atomic Cl adsorbed on amorphous SiO2 with 4.1 Si-CH3 per nm², 0.69 adsorbates per nm² | HSE06-D3//r²SCAN+rVV10 (remark: not checked against measurements; one small patch, and a learned potential made the glass; at best metastable, as a reacted form is lower in r2SCAN+rVV10) | adsorption energy (negative if bound): -0.33 eV | adsorption energy (against half a free Cl2 molecule): 0.98 eV
RuCp2 adsorbed on aminated monoclinic HfO2(001), with 3.8 bridging NH2 and 3.8 bridging OH per nm², adsorbed as the whole molecule, 0.95 per square nanometre | ωB97M-V//r²SCAN+rVV10 (remark: not checked against measurements; the surface is metastable, as it has a lower form) | adsorption energy (negative if bound): -0.78 eV
butanal adsorbed on hydroxylated α-Al2O3(0001), with 15.3 bridging OH per nm², adsorbed as the whole molecule, 0.73 per square nanometre | rev-vdW-DF2//r²SCAN+rVV10 (remark: not checked against measurements) | adsorption energy (negative if bound): -0.64 eV
SiMe3(NHSiMe3) adsorbed on Si(111), with one CH3 on each top Si atom, adsorbed as the whole molecule, 0.87 per square nanometre | ωB97M-V//r²SCAN+rVV10 (remark: not checked against measurements) | adsorption energy (negative if bound): -0.50 eV